First-principles data

hexagonal Al3 Co2 W3 [P-62m, hexagonal], using the Ti3Co2Al3 cell parameters by PBEsol → theoretical electronic band gap 0.00 eV
tetragonal I5 P1 [P4/nmm, tetragonal] by HSE06+D3(BJ) → theoretical electronic band gap 0.00 eV
rhombohedral Cd1 Te1 [R3m, rhombohedral] by PBE0-1/3 → theoretical electronic band gap 2.72 eV [measured: Cd1 Te1 (F-43m): band gap 1.5 eV (bulk)]
trigonal Ga1 In7 S4 Se4 [P3m1, trigonal], under 0.5 GPa by HSE06+D3 → theoretical electronic band gap 1.42 eV
rhombohedral ordered Rb0.8Cs0.2H [R-3m, rhombohedral] by DD-r²SCANH → theoretical electronic band gap 5.07 eV
trigonal Hf4 S9 Se1 Sn1 [P3m1, trigonal] by HSE06+D3 → theoretical electronic band gap 1.24 eV
rhombohedral Ba1 Ca3 Cu2 Rh6 [R3m, rhombohedral], under uniaxial strain of -2.4% in the [0001] direction by r²SCAN+SOC → theoretical electronic band gap 0.00 eV
CdZrO3 [Pnma], on the lattice of CaZrO3 by HSE06 → theoretical electronic band gap 4.08 eV